crystal & symmetry & method & result \\
\hline
trigonal PbCoPuO$_6$ & P$\bar{3}$1c & r2SCAN+U & magnitude of the Pu spin magnetic moment with spin-orbit coupling 1.19 μB \\
Cs2NpI4Cl2 & C2/m & r2SCAN+rVV10 & magnitude of the Np spin magnetic moment with spin-orbit coupling 2.77 μB \\
monoclinic CsKUS$_3$ & C2/c & r2SCAN+rVV10 & magnitude of the U spin magnetic moment with spin-orbit coupling 1.70 μB; net spin moment with SOC 1.90 μB per formula unit \\
tetragonal HfTiMn$_2$ & P4/mmm & DFT (r2SCAN) & magnitude of the Hf spin magnetic moment with spin-orbit coupling 0.43 μB; magnitude of the Ti spin magnetic moment with spin-orbit coupling 1.19 μB; magnitude of the Mn spin magnetic moment with spin-orbit coupling 3.04 μB; net spin moment with SOC 3.58 μB per formula unit \\
cubic Tl$_4$MnPu$_3$O$_{12}$ & Im$\bar{3}$m & DFT (r2SCAN) & magnitude of the Mn spin magnetic moment with spin-orbit coupling 4.21 μB; magnitude of the Pu spin magnetic moment with spin-orbit coupling 1.99 μB; net spin moment with SOC 10.63 μB per formula unit \\
tetragonal LaScSn & I4/mmm & DFT (r2SCAN) & magnitude of the La spin magnetic moment with spin-orbit coupling 0.25 μB; magnitude of the Sc spin magnetic moment with spin-orbit coupling 0.27 μB; net spin moment with SOC 1.01 μB per formula unit \\
rhombohedral Pu(NO$_2$)$_3$ & R3m & r2SCAN+U & magnitude of the Pu spin magnetic moment with spin-orbit coupling 4.35 μB \\
monoclinic Ba$_2$NpCl$_8$ & C2/m & r2SCAN+rVV10 & magnitude of the Np spin magnetic moment with spin-orbit coupling 2.76 μB; net spin moment with SOC 2.88 μB per formula unit \\
Cd2 Na3 Se6 U1 & No. 12 & r2SCAN+rVV10 & magnitude of the U spin magnetic moment with spin-orbit coupling 1.23 μB \\
monoclinic LaUO$_2$(CN$_2$) & Cm & DFT (r2SCAN) & magnitude of the U spin magnetic moment with spin-orbit coupling 2.02 μB \\
LiAc3Cr2O9 & C2 & r2SCAN+U & magnitude of the Cr spin magnetic moment with spin-orbit coupling 1.59 μB \\
orthorhombic CaCuNpSe$_3$ & Cmcm & DFT (r2SCAN) & magnitude of the Np spin magnetic moment with spin-orbit coupling 3.58 μB; net spin moment with SOC 3.88 μB per formula unit \\
orthorhombic Cs$_2$AgPtO$_4$ & Amm2 & DFT (r2SCAN) & magnitude of the Pt spin magnetic moment with spin-orbit coupling 0.34 μB \\
monoclinic NiPt$_2$O$_2$(AsO$_4$) & C2/c & r2SCAN+U & magnitude of the Ni spin magnetic moment with spin-orbit coupling 1.64 μB \\
MnSnCl4 & Pmn21 & r2SCAN+U+rVV10 & magnitude of the Mn spin magnetic moment with spin-orbit coupling 4.37 μB \\
CuPuGeTe3 & P21/m & r2SCAN+rVV10 & magnitude of the Pu spin magnetic moment with spin-orbit coupling 4.86 μB \\